Simulation summary

Crystal; Space group; System; Theory; Remark; Result
surface-hydroxylated m-HfO2(001) (7.6 OH_br/nm²); -; "C atom (in C8H24N4Ta; bonded to 3 H and N; one of 8 alike) of the adsorbed product of the step O-H* + Ta(NMe2)5 → O-Ta(NMe2)4* + HNMe2, at a coverage of 0.95/nm²"; PBEsol ΔSCF on r2SCAN+rVV10 geometries; "its lab check passed, but had no case like this; the product may have lower forms"; binding energy E_b of the carbon 1s level with respect to the vacuum level of the surface without adsorbates (calibrated to one measured line) 290.45 eV
reorganized amorphous SiO2 surface with free OH sites after HF adsorption to a coverage of 1.4 nm⁻²; -; 1.45 nm² surface cell; r2SCAN+rVV10; "a rebuilt layer, which a real surface needn't reach; one patch of a glass that a learned potential made"; "mean Bader charge before modification of surface Si bonded to 1 F of the added atoms 3.34 e; post-modification mean Bader charge of surface Si bound to 1 added F 3.36 e; pre-modification average Si–O back-bond distance (bonds that remain unbroken) at surface Si sites that bind 1 added F 1.628 angstrom; d_bb(Si–O), mean over intact back bonds, after modification, surface Si bonded to 1 added F 1.622 angstrom"
alpha-aluminum oxide; R-3c; La_Al-v_O complex, spin state with total moment 0 μB for defect charge +2 and 1 μB for defect charge +1, metastable form of the defect at charge +2; r2SCAN; this method missed its lab check; "(+2/+1) defect level above the top of the valence band 3.07 eV; (+2/+1) defect level below the bottom of the conduction band 4.08 eV"